Calculated properties

orthorhombic ordered NiGe0.5Si0.5 (Pmc21), (010)-oriented surface, 11.2 Å thin film / DFT-LDA / density of states within about 0.2 eV of the Fermi level: 0.502 states/eV per atom
Au, (311) film, about 9 Å thick, with Pt for the outermost Au / GGA-PBE / density of states within about 0.2 eV of the Fermi level: 0.560 states/eV per atom
orthorhombic CoAuSi2 (Pmn21) / GGA-PBEsol / density of states within about 0.2 eV of the Fermi level: 0.372 states/eV per atom
AlB2-type ScB2 (P6/mmm), (11-20) surface, 7.8 Å film / GGA-PBEsol / density of states within about 0.2 eV of the Fermi level: 0.356 states/eV per atom
tetragonal SrSnP (P4/nmm), (100)-oriented surface, 10.8 Å thin film / r²SCAN (remark: doubtful: the average over energy may be far from the value at the Fermi level itself, and can even change the other way) / density of states within about 0.2 eV of the Fermi level: 0.320 states/eV per atom
Cr2AlAs (P21), (100) surface, 14.0 Å film / GGA-PBEsol / density of states within about 0.2 eV of the Fermi level: 0.795 states/eV per atom / spin polarisation near the Fermi level: 2.10 % / largest spin moment on one atom: 1.661 μB
trigonal PdNiAgIn2 (P3m1), (11-20)-oriented surface, 4.4 Å thin film / GGA-PBEsol (remark: doubtful) / density of states within about 0.2 eV of the Fermi level: 0.632 states/eV per atom
tetragonal VTaC2 (P4/mmm), (110)-oriented surface, 6.5 Å thin film / GGA-PBE / density of states within about 0.2 eV of the Fermi level: 0.674 states/eV per atom
TiVO4 (P-421m), (100) surface, 6.9 Å film / PBE+U (remark: doubtful) / density of states within about 0.2 eV of the Fermi level: 0.162 states/eV per atom / spin polarisation near the Fermi level: 100 %
TaN, (11-20) film, ≈10 Å thick, Ta → V substitution at the outermost Ta sites / GGA-PBE / density of states within about 0.2 eV of the Fermi level: 0.275 states/eV per atom / spin polarisation near the Fermi level: -0.38 %
rhombohedral BVCGe (R3m), sheet, 4-layer-thick film / PBE+D3(BJ) / density of states within about 0.2 eV of the Fermi level: 0.525 states/eV per atom
AgCdIn (Fmmm), (110) surface, 9.3 Å film / DFT-LDA (remark: doubtful) / density of states within about 0.2 eV of the Fermi level: 0.457 states/eV per atom
monoclinic Ni3In2Sb2 (C2/m), (001)-oriented surface, 14.9 Å thin film / r²SCAN / density of states within about 0.2 eV of the Fermi level: 0.367 states/eV per atom
rhombohedral FeCl2 (R-3m) / DFT-LDA / density of states within about 0.2 eV of the Fermi level: 0.820 states/eV per atom / mean Fermi velocity: 1.399 10⁵ m/s / spin polarisation near the Fermi level: -100 % / largest spin moment on one atom: 3.438 μB [observed: ordered moment = 4.5 μB (rhombohedral, for Fe, neutron diffraction)]
Ca3Hg2, (100) film, with a thickness of about 8 Å / GGA-PBEsol (remark: doubtful) / density of states within about 0.2 eV of the Fermi level: 0.693 states/eV per atom
tetragonal Si5C (I-4m2) / PBE+D3 / density of states within about 0.2 eV of the Fermi level: 0.051 states/eV per atom